First-principles data

indium gallium oxide (amorphous, 3 In per 1 Ga), Ga atom (bonded to 4 O; 2.17 Å from the defect) at an O vacancy holding one H (charge +1; as H on metal; the missing O was bonded to 1 In and 2 Ga; nearest metals Ga at 1.8 Å, Ga at 2.2 Å, In at 2.3 Å, In at 3.2 Å and Ga at 3.2 Å)
functional: r2SCAN
remark: such values missed their lab check; a learned potential made the glass
gallium-71 quadrupolar coupling C_Q: 40.7 MHz
asymmetry parameter η of the electric field gradient tensor: 0.53

am-Ga₂O₃, O atom (bonded to 3 Ga; 3.18 Å from the defect) at an O vacancy (charge 0; the missing O was bonded to 3 Ga; nearest metals Ga at 1.7 Å, Ga at 1.9 Å, Ga at 3.1 Å, Ga at 3.2 Å and Ga at 3.7 Å)
functional: HSE06 on r2SCAN geometries
remark: such values missed their lab check; a learned potential made the glass; includes a lasting rearrangement of the glass
¹⁷O C_Q: 5.51 MHz

Ru(EtCp)2 adsorbed on α-cristobalite SiO2(101) with 2.4 OSiMe3 and 2.4 OH per nm², coverage 0.61 per nm², intact
functional: r2SCAN+rVV10
remark: not checked against measurements; one of several forms of this termination
adsorption energy (negative if bound): -0.65 eV

bcc W(110) / Mo-terminated A15 Mo3Al(001) junction, listed from the bottom up, matched at 14:4 surface cells, strained by up to 2.6%, close-packed rows parallel
functional: r2SCAN
remark: an idealized interface
interfacial layer separation between the bottom W and the top Mo₃Al: 0.43 Å
interfacial W-Al bond length (shortest), lower W and upper Mo₃Al: 2.53 Å
interfacial W-Mo bond length (shortest), lower W and upper Mo₃Al: 2.70 Å